Calculated properties

Q: What does MACE-MPA-0 (machine-learned potential) give for Sn2Ge2SSe3 [R3m] (+0.75% uniaxial strain along [11-20]) (remark: doubtful: it relaxed to a cell whose proportions differ from the given one's by over 8%; without LO-TO splitting)?
A: The highest Γ-point phonon frequency is 215 cm-1.